With r²SCAN+SOC, we obtain for the (001) surface of Ir2Ni (Pnma, orthorhombic) (slab thickness = 3.9 Å) a magnetization M of 0.55 μ_B/atom.
With WC, we obtain for Pb substituting for Ta (11-fold site) in Ta5Si3 (Fmmm) (1 in 20) an average DOS within approximately ±0.4 eV of the Fermi level of 0.398 states/eV per atom.
Calculations on the (110) surface of HfTi2Zn3 (P4/mmm, tetragonal) (slab thickness = 8.9 Å) with r2SCAN yield a surface energy σ of 2.01 J/m2.
With LDA, we obtain for tin incorporated on the calcium sublattice (Sn_Ca) in CaLa2RuO6 (P21/c, monoclinic) (1 out of 4) a net magnetic moment of the simulation cell (spin only) of 5.998 μ_B and a highest spin magnetic moment among all atomic sites of 1.262 μ_B.